Simulation summary

Within PET-OMat-S (machine-learned potential), Ga7AlN4P4 (P3m1) (+3.38% shear strain between [0001] and [11-20]) is found to have an elastic strain energy of 2.768 meV/atom and a σ_shear of 1.630 GPa. Within MACE-MPA-0 (machine-learned potential), Zr6RuS (No. 2) is found to have a lowest zone-center optical phonon frequency (negative if imaginary) of 49.19 cm-1. Mg3Y3RhAgAu (No. 174) was studied in GGA-PBEsol, where its electronic DOS in a window of about ±0.2 eV centered on the Fermi energy equals 0.839 states/eV per atom. Cs2MnF5 (No. 123) was studied in GGA-PBEsol (remark: not the ground state), where its V/N equals 21.1 Å³/atom.